First-principles data

Ba₂SrPbO (P4/mmm), +3.6% equibiaxial strain in (001); DFT-PBE; (001) out-of-plane strain -2.729 %
SnSi7 (R3), on the lattice of GeSi7; GFN1-xTB (tight binding) (remark: without LO-TO splitting); ω_max(Γ) 459 1/cm
tetragonal BaTiO3 (P4mm), -2.4% uniaxial strain along [110]; HSEsol; computed smallest direct gap 3.658 eV; vs observed: unstrained BaTiO3 (P4mm): smallest direct gap 3.05 eV (298 K, optical absorption)
FePd₃Ni₃Al (P-4m2); DFT-PBE; electronic DOS in a window of about ±0.2 eV centered on the Fermi energy 0.733 states/eV per atom; spin polarization near E_F -42.94 %; largest local magnetic moment (spin contribution) 3.150 μ_B